First-principles data

When LiMg3Hf4Co6 in Pm is calculated with PET-OMat-S (machine-learned potential), the bulk modulus B is 104 GPa.

We ran PET-OMat-S (machine-learned potential) on Nb₂Co₃Sn₂ in R3m and found that its bulk modulus B is 164 GPa.

We ran PBEsol on Mg₂GeSe₄ in Fd-3m and found that its bulk modulus B is 60 GPa.

When BeMnSe₂ in I-42d is calculated with SevenNet-0 (machine-learned potential), the bulk modulus B is 57 GPa.

We ran WC on ZnAlPSe in R3m and found that its bulk modulus B is 73 GPa.

We ran MACE-MPA-0 (machine-learned potential) on MgZrSi2O7 in C2 and found that its bulk modulus B is 125 GPa.

When MnRh₂Al₄ in P4/mmm (with the lattice vectors of MnRh₂Cd₄) is calculated with r²SCAN, the bulk modulus B is 43 GPa.

When TaZr₄W₅ in P4/mmm is calculated with PET-MAD-S 1.6 (machine-learned potential), the bulk modulus B is 137 GPa.

When Hg₃Zn₃S₂Se₄ in Cm is calculated with MACE-MPA-0 (machine-learned potential), the bulk modulus B is 50 GPa.

We ran rev-vdW-DF2 on Ga6Se5S in P3m1 and found that its bulk modulus B is 30 GPa.

When SrAuBi in P-6m2 is calculated with PET-MAD-S 1.6 (machine-learned potential), the bulk modulus B is 47 GPa.

When InScGe₂O₇ in C2 (with the lattice vectors of YScGe₂O₇) is calculated with PBEsol, the bulk modulus B is 127 GPa.